DFT results

r2SCAN meta-GGA run on B2 TaMo finished: density of states within about 0.2 eV of the Fermi level = 0.612 states/eV per atom, mean Fermi velocity = 7.674 10⁵ m/s
r2SCAN meta-GGA run on N1 Ti1 (space group Fm-3m), lattice fixed to that of ZrN finished: bulk modulus = 87 GPa [experiment: unstrained N1 Ti1 (rock-salt, Fm-3m): bulk modulus = 318 GPa]
GGA-PBE run on Al1 Cu1 Ru1 (space group F-43m), -1.5% (111) biaxial strain finished: lowest optical phonon at the zone centre (negative if imaginary) = 209.7 cm⁻¹
DFT-LDA run on Be2 Mg1 P2 (space group P-3m1), under uniaxial strain of -0.8% in the [11-20] direction finished: static permittivity = 16
GGA-PBEsol run on Cu1 F6 Sn1 (space group R-3), under uniaxial strain of -2% in the [0001] direction finished: net moment = 0.1 μB per atom
r2SCAN meta-GGA run on Ni1 Ru1 Si4 (space group R-3m) (remark: doubtful: it includes the strain energy of another functional's geometry) finished: energy of formation = -0.3 eV per atom
SCAN run on PbSn4Se5 (space group I4/mmm), on the lattice of PbSn4S5 finished: computed band gap = 0.0 eV
GGA-PBE run on Co1 Fe1 Ni2 (space group P4mm), under uniaxial strain of +1% in the [001] direction finished: volume = 11 Å³ per atom
GGA-PBEsol run on Cu1 Ge2 Ni1 (space group Pnnm) finished: density = 7.793 g/cm³, mean distance to the nearest neighbour = 2.427 Å, lattice constant a = 4.895 Å, lattice constant b = 6.393 Å, lattice constant c = 3.642 Å, mean distance from the Ni site to its 8 nearest neighbours = 2.442 Å
GGA-PBEsol run on zinc-blende FeN (remark: without LO-TO splitting) finished: top optical phonon = 661 cm⁻¹
GGA-PBE run on Cl6 Cs2 Pb1 Sn1 (space group P4/mmm) finished: computed band gap = 1.5 eV
GGA-PBE run on Ga2 N1 P1 (space group P-4m2), -3.6% axial strain along [100] at fixed cross-section (remark: without LO-TO splitting) finished: top optical phonon = 504 cm⁻¹